Computed values

We ran DFT-LDA on In3GaAl2As2Sb4 in C2 (remark: doubtful: it includes the strain energy of another functional's geometry) and found that its ΔEf is 0.02 eV/atom.

We ran vdW-DF-cx on the (010) facet of FeB-type LaSi (7.9 Å film) and found that its mean density of states in a window of roughly ±0.2 eV centred on EF is 0.766 states/eV per atom.

When F substituting for C (site 3 of 3) in Ti8C5 in R-3m (1 in 10) is calculated with r2SCAN meta-GGA, the mean density of states in a window of roughly ±0.4 eV centred on EF is 0.500 states/eV per atom.

We ran DFT (PBE) on In3NAs2 in P3m1, No. 156 and found that its computed band-gap energy is 0.00 eV.